{"compound": "a-InGaZnO4 obtained at a quenching rate of 270 K ps⁻¹", "system": "O atom (neighbours Ga at 1.87 Å (which has 4 O), Zn at 2.07 Å (3 O), Zn at 2.09 Å (4 O), Zn at 2.14 Å (5 O); 3.24 Å from the defect) at interstitial H (charge -1; as H on metal; nearest metals Zn at 1.7 Å, In at 1.8 Å, Zn at 2.9 Å, Ga at 3.2 Å and In at 3.4 Å)", "method": "LAK on r2SCAN geometries", "remark": "such values missed their lab check; a learned potential made the glass; usually not the lowest form at this charge; includes a lasting rearrangement of the glass", "nuclear quadrupole coupling constant C_Q of ¹⁷O [MHz]": 3.60, "quadrupolar asymmetry": 0.28}
{"compound": "a-InGaZnO (In:Ga:Zn = 5:1:3)", "system": "O atom (bonded to 2 In, 1 Ga and 1 Zn at 1.85 to 2.23 Å), defect-free, melt-quenched sample 1", "method": "LAK on r2SCAN geometries", "remark": "such values missed their lab check; a learned potential made the glass", "nuclear quadrupole coupling constant C_Q of ¹⁷O [MHz]": 2.77}